formula	case	theory	remark	result
α-cristobalite SiO2(101) with 4.9 single silanols per nm²	O atom (in F4HO2W; bonded to H and O; donating an H bond to O) of the adsorbed product of the step O-WF5* + H2O2 → O-WF4(OOH)* + HF (earlier: WF6 binds at O-H and loses F as HF), coverage 0.61 per nm²	r2SCAN ΔSCF on r2SCAN+rVV10 geometries	its lab check passed, but had no case like this; the product may have lower forms; less sure, as electrons probably drifted into a level that the hole pulls down	O 1s core-level binding energy (CLBE, from the surface's pre-adsorption vacuum level, aligned to one measured peak) 539.67 eV; O 1s CLS relative to the substrate component 1.70 eV; relaxation contribution to the O 1s chemical shift with respect to the substrate peak -0.24 eV
clean Al(111) surface	O atom (bonded to C, and to Al of the surface) of intact adsorbed HCOOH, coverage 0.91 per nm²	RPBE ΔSCF on r2SCAN+rVV10 geometries	its lab check passed, but had no case like this	O 1s binding energy (referenced to the Fermi level, calibrated to one measured line) 531.09 eV
hydroxylated monoclinic HfO₂ (1̄11) facet with 2.3 terminal OH and 2.3 μ-OH groups per nm²	surface O atom (bonded to Hf, and to Ga of the adsorbate; accepting an H bond from O; level with the adsorbate-free surface's top heavy atom) beside the adsorbed product of the step O-H* + Ga(NMe2)3 → O-Ga(NMe2)2* + HNMe2, coverage 0.76 per nm²	r2SCAN ΔSCF on r2SCAN+rVV10 geometries	its lab check passed, but had no case like this; the product may have lower forms	O 1s core-level binding energy (CLBE, from the surface's pre-adsorption vacuum level, aligned to one measured peak) 534.70 eV; O 1s CLS relative to the substrate component -0.50 eV; O 1s XPS shift due to initial-state effects, measured from the substrate's own peak -0.62 eV; relaxation contribution to the O 1s chemical shift with respect to the substrate peak 0.12 eV
fluorinated wurtzite ZnO(0001), with 5.6 bridging F per nm²	O atom (in C2H3O2; bonded to C, and to Zn of the surface; one of 2 alike) of reacted acetic acid (split into C2H3O2 (on Zn) and H (on F)), coverage 0.92 per nm²	r2SCAN ΔSCF on r2SCAN+rVV10 geometries	its lab check passed, but had no case like this; the slab has an unscreened polarization field; the slab's own field lowers the top's lines by roughly 0.2 eV against the substrate's; other products may be lower	O 1s core-level binding energy (CLBE, from the surface's pre-adsorption vacuum level, aligned to one measured peak) 537.21 eV; O 1s CLS relative to the substrate component 1.26 eV; O 1s XPS shift due to initial-state effects, measured from the substrate's own peak 0.13 eV